Computed values

Task: estimate the r2SCAN+rVV10 result for CaTiO<sub>3</sub>(100)/YAlO<sub>3</sub>(001).
Answer: work of separation 3.13 J/m², shortest distance across 1.90 Å and interface dipole -0.243 eV

Q: What does r2SCAN+rVV10 give for Fm-3m NbC(100) on P42/mnm MoO2(001)?
A: The work of separation is 1.59 J/m², the shortest distance across is 1.97 Å and the contact potential is -0.813 eV.

Q: What does r2SCAN+rVV10 give for CsS(011)/MoSe<sub>2</sub>(0001)?
A: The work of separation is 0.254 J/m², the shortest distance across is 3.59 Å and the interface dipole is -1.38 eV.

Task: estimate the r2SCAN+rVV10 result for Immm V3B4(001) on Pm-3m Sc3InN(100).
Answer: work of separation 2.77 J/m², shortest distance across 2.43 Å and contact potential 0.754 eV

Q: What does r2SCAN+rVV10 give for R-3m Sb2Te2Se(0001) on P2/c InTaO4(010)?
A: The work of separation is 0.426 J/m², the shortest distance across is 3.04 Å and the interface dipole is -0.450 eV.

Q: What does r2SCAN+rVV10 give for TlBiS<sub>2</sub>(0001)/rhombohedral Al<sub>2</sub>O<sub>3</sub>(0001)?
A: The work of separation is 0.583 J/m², the shortest distance across is 2.36 Å and the interface dipole is -0.0611 eV.

Task: estimate the r2SCAN+rVV10 result for Nb(100)/CdCl<sub>2</sub>(0001), lattice match 2 (remark: this method failed a lab check: work of separation).
Answer: work of separation 1.28 J/m²

Task: estimate the r2SCAN+rVV10 result for Ta(110) on a Ti-terminated Ti<sub>3</sub>AlC<sub>2</sub>(0001) (312 MAX structure) substrate.
Answer: work of separation 4.67 J/m², work of adhesion (at most twice the metal's surface energy) 4.67 J/m², contact angle 50.6 degrees and spacing 2.54 Å